Simulation summary

We ran r2SCAN on HSE06 geometries on the vacancy–Zr complex (Vac_O–Zr_Y) in cubic Y2O3 (charge 0, spin 1/2, on the Y site with 6 O at a mean 2.28 Å, about C1 symmetry, nucleus: Y with 5 O at 2.23 to 2.32 Å, 4.3 Å from the atom with the most spin) (remark: the isotropic part lacks core polarization) and found that its ⁸⁹Y Fermi contact coupling a_iso is -38.2 MHz and its axial component b of the ⁸⁹Y hyperfine tensor (where A∥ = a + 2b) is -4.64 MHz.